Computed values

formula	space group	method	remark	mixing enthalpy (reference states: Rb and W, both in space group Im-3m) [meV atom⁻¹]
RbW	Pm-3m	PET-OMAD-S (machine-learned potential)	doubtful: the cell and its end members may not have kept one structure	3583